PBE+U predicts that CaMgFe4O8 (space group R3m) has a net spin moment of 0.71 μB per atom.
PBE predicts that Mn2SeTe (space group P-6m2, No. 187) (under biaxial strain of -1.6% in the (0001) plane) has a net spin moment of 0.00 μB per atom.
PBE predicts that VOSe (space group Cmmm, No. 65) has a net spin moment of 0.34 μB per atom.
r²SCAN+D3(BJ)-ATM gives VLaS4 (space group P2/m, No. 10) (at the lattice parameters of LaVSe4) a net spin moment of 0.33 μB per atom.